Task: estimate the optB86b-vdW result for the (010) surface of TaWSi4 (tantalum tungsten silicide) (Cmmm) (4.0 Å film) (remark: doubtful: it includes the strain energy of another functional's geometry).
Answer: surface energy 2.49 J/m²

Task: estimate the revPBE+D3(BJ) result for the (11-20) surface of In2GaSbAs2 (P3m1) (4.4 Å film) (remark: doubtful: it includes the strain energy of another functional's geometry).
Answer: surface energy 0.62 J/m²

Q: What does PET-MAD-S 1.6 (machine-learned potential) give for the (11-20) surface of KLuF4 (potassium lutetium fluoride) (R-3m) (3.9 Å film)?
A: The surface energy is 0.37 J/m².

Q: What does PBEsol give for a MgGeO3(100) slab (C2/m) (10.7 Å film)?
A: The surface energy is 0.91 J/m².

Task: estimate the PBEsol result for the (11-20) surface of Al2CS (R3m) (3.4 Å film).
Answer: surface energy 0.92 J/m²

Task: estimate the PBEsol result for a hexagonal GdCl3(0001) slab (4.0 Å film).
Answer: surface energy 0.09 J/m²

Q: What does MACE-MPA-0 (machine-learned potential) give for an α-quartz GeO2(0001) slab (P3_221) (9.6 Å film)?
A: The surface energy is 0.49 J/m².

Task: estimate the r2SCAN result for a beta-Ge3N4(0001) slab (P6_3/m) (7.7 Å film) (remark: doubtful: it includes the strain energy of another functional's geometry).
Answer: surface energy 2.28 J/m²

Task: estimate the SCAN result for the (110) surface of NbP (I41md) (8.3 Å film) (remark: doubtful: it includes the strain energy of another functional's geometry).
Answer: surface energy 2.28 J/m²

Q: What does MACE-MPA-0 (machine-learned potential) give for the (110) surface of TiNb2CN2 (I4mm) (4.4 Å film)?
A: The surface energy is 1.66 J/m².

Q: What does PBE give for the (11-20) surface of Co-Ni-Cu compound Co2Ni3Cu2 (R3m) (5.0 Å film)?
A: The surface energy is 2.12 J/m².

Q: What does PBEsol give for the (11-20) surface of InGaN2 (indium gallium nitride) (R3m) (5.0 Å film)?
A: The surface energy is 1.55 J/m².